DFT results

Q: What does r²SCAN+rVV10 give for 3R-Lu2CCl2?
A: The cell volume per atom is 20.0 Å^3/atom.

Q: What does r²SCAN+rVV10 give for NbAgCl6 [C2, no. 5] (orbitals: Ag Cl Nb)?
A: The Nb d-projected weight of the lowest unoccupied states in a free-standing layer is 69 %.

Task: estimate the isotropic Eliashberg theory in PBEsol result for CaCu2Si2 [I4/mmm].
Answer: isotropic Migdal–Eliashberg critical temperature 0.0 K

Task: estimate the HSE06 hybrid DFT result for HfCdBi2O6 [R3, no. 146].
Answer: net spin moment 0.00 μ_B/atom